DFT results

With PET-OMat-S (machine-learned potential), we obtain for ordered CuTlS<sub>0.5</sub>Se<sub>1.5</sub> (C2) a lowest zone-centre optic mode frequency (negative when imaginary) of 45.74 cm⁻¹.

With PET-OMat-S (machine-learned potential), we obtain for Al<sub>8</sub>Ni<sub>4</sub>Co<sub>3</sub>Rh (P4/mmm) a lowest zone-centre optic mode frequency (negative when imaginary) of 60.17 cm⁻¹.

Calculations on CuSbOS (R3m) with GGA-PBE yield a lowest zone-centre optic mode frequency (negative when imaginary) of 63.54 cm⁻¹, a mean electronic dielectric constant ε<sub>∞</sub> of 10.32 and a zero-frequency electronic refractive index (directional average) of 3.212.

Calculations on SnSb (tin antimonide) (P4/mmm) (+1.5% [110] uniaxial strain, lateral dimensions fixed) with PET-OMAD-S (machine-learned potential) yield a lowest zone-centre optic mode frequency (negative when imaginary) of 31.25 cm⁻¹.

With SevenNet-0 (machine-learned potential), we obtain for Sn<sub>15</sub>C (Amm2) a lowest zone-centre optic mode frequency (negative when imaginary) of 11.45 cm⁻¹.

Calculations on ordered HgSe<sub>0.25</sub>Te<sub>0.75</sub> (P-43m) (uniaxial strain ε = -2.4% along [111]) with GGA-PBE yield a lowest zone-centre optic mode frequency (negative when imaginary) of 13.92 cm⁻¹.

Calculations on CuAu-I ordered In<sub>0.5</sub>Ga<sub>0.5</sub>As (P-4m2) with vdW-DF2 yield a lowest zone-centre optic mode frequency (negative when imaginary) of 52.49 cm⁻¹.

With SevenNet-l3i5 (machine-learned potential), we obtain for Ni<sub>3</sub>Pt<sub>3</sub>FeMn (P-4m2) a lowest zone-centre optic mode frequency (negative when imaginary) of 59.38 cm⁻¹.